First-principles data

According to r²SCAN+rVV10, the reaction Ru(EtCp)2 → C14H17Ru* + H* (by C-H scission; Ru(EtCp)2 = bis(ethylcyclopentadienyl)ruthenium) at a full inhibitor layer of (dimethylamino)trimethylsilane (bound by SiMe3(NMe2) → SiC5H14N* + ½ H2; 2.0 per nm²), less one molecule per cell, on pristine Cu(100) (surface cell area 1.01 nm²) has a Bader charge of the reacting Cu atom at the transition state of 0.03 e, a Bader charge of the reacting C atom at the transition state of -0.32 e and a Bader charge of the reacting H atom at the transition state of -0.08 e.